First-principles data

α-cristobalite SiO2(101) surface with 4.9 single silanol groups per nm², band of the torsion of OH bonded to Si (one mode per cell) at the reacting site before the step O-Ru(C5H5)(CO)2* + H2O → O-Ru(OH)(CO)2* + CpH (earlier: RuCpEt(CO)2 binds at O-H and loses Et as C2H6), 1.6 nm² surface cell by PBEsol (remark: not checked against measurements; less sure, as it couples to atoms that were held) => integrated IR absorption intensity per cell, polarised along the surface normal 1.5 km/mol
baddeleyite-type HfO2, Cu-S pair (Cu_i–S_O), net charge 0, electron spin 1/2, host O site with 3 bonds to Hf averaging 2.08 Å, symmetry close to C1 by r2SCAN on HSE06 geometries (remark: this charge is never the stable one) => total copper spin population 0.28 electrons, total hafnium spin population 0.35 electrons, total oxygen spin population 0.37 electrons, total sulfur spin population 0.01 electrons